Calculated properties

crystal; symmetry; case; functional; remark; result; measured
CdGeSb2Se5; P3m1; -; DFT (PBE); -; calculated E_g 0.2 eV; -
Cr2SO6; P42/mnm; -; PBE+U; -; formation energy -1.8 eV atom⁻¹; -
CaPbZr2O6; Amm2; -; DFT (PBEsol); -; "a-axis lattice constant 4.088 angstrom; lattice constant b 8.098 angstrom; unit-cell edge length c 8.311 angstrom; D_calc 6.346 g/cm^3; average distance from each atom to its closest neighbor 2.116 angstrom; shortest bond length from Zr to its first coordination sphere 1.993 angstrom"; -
CdS; F-43m; on the lattice of CdSe; PBE+D3(BJ); without LO-TO splitting; maximum zone-center phonon frequency (no LO-TO splitting) 180 cm⁻¹; unstrained CdS (P63mc): zone-centre TO phonon = 240 cm⁻¹